Simulation summary

At the DFT (r2SCAN) level, the 24 Ga atoms in amorphous InGaZnO4 (defect-free, quenched sample 1) (remark: such values missed their lab check; a learned potential made the glass) shows a mean size of the quadrupole coupling C_Q of ⁷¹Ga (over all) of 15.7 MHz, a mean size of the quadrupole coupling C_Q of ⁷¹Ga (over the 19 bonded to 4 O) of 15.0 MHz and a mean size of the quadrupole coupling C_Q of ⁷¹Ga (over the 5 bonded to 5 O) of 18.6 MHz.